At the RPBE on rescaled r2SCAN geometries level, cleavage along a (100) plane decorated with B interstitials in cubic TiN (titanium(III) nitride) (No. 225) (2.79 B/nm² (1 per 4 in-plane primitive cells), charge-neutral cell, cleaved between planes 2.12 Å apart, Ti and N in the outermost layer of both faces) (remark: not checked against measurements; may be of another magnetic state) shows a change in the relaxed work of separation per B atom (its segregation energy from the crystal to the new surface, negative if it embrittles) of -2.80 eV, a relative change in the relaxed work of separation (from the pure crystal's) of -60.0 % and a relaxed work of separation (both faces together) of 0.817 J/m².
According to RPBE on rescaled r2SCAN geometries, cleavage along a (10-10) plane decorated with B interstitials in hexagonal TaN (tantalum(III) nitride) (No. 187) (WC-type, 1/4 B per primitive surface cell (2.95 per nm²), neutral, cleavage plane between layers spaced 1.70 Å, one side N-terminated, the other Ta-terminated) (remark: not checked against measurements; may be of another magnetic state; the clean faces are a reconstruction, which may need heat to form) has a change in the relaxed work of separation per B atom (its segregation energy from the crystal to the new surface, negative if it embrittles) of -2.61 eV, a relative change in the relaxed work of separation (from the pure crystal's) of -41.5 % and a relaxed work of separation (both faces together) of 1.704 J/m².